In2Ga3BAs6 (No. 25), neutral gallium-on-indium antisite (Ga_In) (site 1 of 2), 24-atom supercell, elemental reference states by GGA-PBEsol → E_f -0.40 eV
Mo2GeSi3 (No. 99), substitutional gallium impurity at the germanium site (Ga_Ge), 1 of 4 replaced by TPSS → density of states within about 0.4 eV of the Fermi energy 0.223 states/eV per atom
Zr4CuP (No. 124), substitutional sulfur impurity at the phosphorus site (S_P), 1 of 4 replaced by HISS → density of states within about 0.4 eV of the Fermi energy 0.615 states/eV per atom
Ta5MoIr6 (No. 6) by MACE-MPA-0 (machine-learned potential) → formation enthalpy -0.54 eV/atom
RhClI2 (C2/m), sheet, 1 layer by PET-MAD-S 1.6+D3(BJ) (machine-learned potential) → formation enthalpy -0.64 eV/atom
K2ScSbTe4 (P2/m) by r²SCAN → formation enthalpy -1.06 eV/atom
FeCuO3 (No. 148), (0001) facet, 4.5 Å thick by GGA-PBEsol (remark: not the ground state) → largest local spin magnetic moment μ_spin 1.910 μ_B
disodium tetraselenide (No. 122), substitutional sulfur impurity at the selenium site (S_Se) (4-fold site), 1 of 32 replaced by vdW-DF-cx (remark: doubtful: it includes the strain energy of another functional's geometry) → substitution energy -0.20 eV
Cu2CdGeSSe3 (No. 8), (010) facet, 12.0 Å thick by r2SCAN+D3(BJ) → valence band maximum below the vacuum level 5.45 eV
FrKCl2 (No. 166) by HSE12s+SOC → calculated direct gap Eg,dir 5.790 eV
KCaBiI6 (No. 149), (11-20) facet, 15.8 Å thick by HSE → calculated VBM–CBM gap 2.99 eV
MoRh5Ga4 (No. 123), (101) facet, 11.3 Å thick by GGA-PBEsol → density of states within about 0.2 eV of the Fermi energy 0.529 states/eV per atom
Cd3Sn3WO12 (R3), neutral Cd-on-Sn antisite, 38-atom cell by HSE (remark: doubtful: a hybrid seldom loses a moment, so this one has probably kept a false state from its start) → calculated largest Eg near the Fermi energy 1.532 eV, calculated occupied-unoccupied gap 0.236 eV, total spin magnetic moment of the cell 0.000 μ_B, largest local spin magnetic moment μ_spin 0.442 μ_B
NbRh5Si (No. 123), neutral rhodium-on-niobium antisite (Rh_Nb), 28-atom host supercell by r²SCAN → density of states within about 0.4 eV of the Fermi energy 0.818 states/eV per atom
In3Al2N5 (No. 44), neutral missing indium atom (v_In) (site 2 of 2), 30-atom supercell, elemental reference states by r2SCAN+rVV10 → E_f 6.40 eV
TiAl3-type Pd3In (No. 139), substitutional beryllium impurity at the palladium site (Be_Pd) (site 2 of 2), 1 of 24 replaced by HSE → substitution energy 0.62 eV
BaNi2Al9 (P6/mmm) by rev-vdW-DF2 → density of states within about 0.4 eV of the Fermi energy 0.347 states/eV per atom
In2Bi2Te5 (P-3m1) by r2SCAN+D3(BJ) (remark: doubtful) → density of states within about 0.4 eV of the Fermi energy 0.338 states/eV per atom
Sr4Mg3Al (No. 123), neutral interstitial aluminum (Al_i), 32-atom supercell, elemental reference states by GGA-PBEsol → E_f 1.12 eV
AuCu3Al2 (I41/amd), (001) surface, 17.2 Å film by BEEF-vdW → WF 4.71 eV
CaNi4Ga8 (No. 12), substitutional platinum impurity at the nickel site (Pt_Ni), 1 of 8 replaced by r²SCAN → density of states within about 0.4 eV of the Fermi energy 0.335 states/eV per atom
Pt4S5Te3 (Pm), neutral S vacancy (site 5 of 5), 24-atom cell by r2SCAN-L → density of states within about 0.4 eV of the Fermi energy 0.310 states/eV per atom
aluminium thiophosphate (No. 12), two-dimensional structure, 2 monolayers by HLE16 → CBM effective mass 0.61 m₀
Pd7InSb2As2 (No. 12), neutral interstitial antimony (Sb_i), 48-atom host supercell by r²SCAN → largest displacement of a host atom 2.695 Å